First-principles data

We ran DFT (r2SCAN) on a (01-12)-oriented KNdBe4P4 surface (space group P-3m1, trigonal) and found that its surface energy is 0.44 J/m2.